Computed values

| Formula | Symmetry | Case | Theory | Remark | Result |
|---|---|---|---|---|---|
| MgZnGa4O8 | C2/m | neutral O vacancy (next to 3 Ga and 1 Zn), 28-atom cell, from the pure elements | SevenNet-0 (machine-learned potential) | - | defect formation enthalpy ΔH_f 4.73 eV |
| tetragonal MnFePt4Ga2 | P4/mmm | Os_Fe center, 1 in every 4 substituted | PBEsol | - | electronic density of states near the Fermi level (within about 0.4 eV) 0.631 states/eV per atom; spin polarisation in the vicinity of the Fermi level -33.38 %; total spin moment m_s of the cell 26.98 Bohr magnetons; maximum spin magnetic moment on a single atom 3.696 Bohr magnetons |
| orthorhombic Ag2SnTe3(010) surface | Fdd2 | film thickness 13.5 Å | HISS | doubtful: it includes the strain energy of another functional's geometry | surface energy σ 0.32 J m⁻² |
| tetragonal Zr2PdGa(110) surface | P4/mmm | film thickness 6.4 Å | r2SCAN | - | workfunction 3.96 eV |
| tetragonal Hf2NbPd9 | P4/mmm | - | HSE06 | - | electronic density of states near the Fermi level (within about 0.4 eV) 0.553 states/eV per atom |
| monoclinic Rh3Cu7(110) surface | C2/m | film thickness 3.5 Å | HISS | - | electronic density of states near the Fermi level (within about 0.2 eV) 0.310 states/eV per atom |
| trigonal ordered SnS0.5Se1.5 | P3m1 | In_Sn center (site 1 of 4), 1 in every 12 substituted | HSE06+D3(BJ) | doubtful: it includes the strain energy of another functional's geometry | ΔE_sub 0.74 eV |
| monoclinic Li2AlGaTe4 | Pc | - | r2SCAN | - | average volume per atom 30.1 Å³ per atom |
| monoclinic Cu2GeSSe2 | Cm | Ga_Ge center, 1 in every 5 substituted | PBEsol | - | ΔE_sub -0.94 eV |
| orthorhombic Hf3Co2PtGe3 | Amm2 | - | SevenNet-l3i5 (machine-learned potential) | - | E_form -0.74 eV per atom |
| tetragonal KBC4N4 | I4_1/a | neutral Va_K center, 40 atoms per supercell | PBEsol | - | total spin moment m_s of the cell 1 Bohr magnetons; maximum spin magnetic moment on a single atom 0.030 Bohr magnetons |
| SnMoTe4 | P-6m2 | neutral Te-on-Sn antisite, 24-atom cell | r2SCAN+rVV10 | - | avg. 1NN radial relaxation around the defect (+ outward, − inward) 0.037 Å; greatest distance moved by any host atom 0.048 Å |
| monoclinic BaTiS4(001) surface | C2/c | film thickness 13.9 Å | SCAN+rVV10 | doubtful: it includes the strain energy of another functional's geometry | surface energy σ 0.39 J m⁻² |
| cubic Hg2Sb2O7 | Fd-3m | neutral Va_Hg center, 44 atoms per supercell | r2SCAN | - | avg. 1NN radial relaxation around the defect (+ outward, − inward) 0.383 Å; greatest distance moved by any host atom 0.385 Å |
| orthorhombic Ti2Ga(001) surface | Cmcm | film thickness 4.5 Å | r2SCAN+SOC | - | workfunction 4.46 eV |
| Ba2ThCu2Se5 | C2/m | (010) surface, 4.2 Å film | r2SCAN+D3(BJ)-ATM | - | IP 4.54 eV |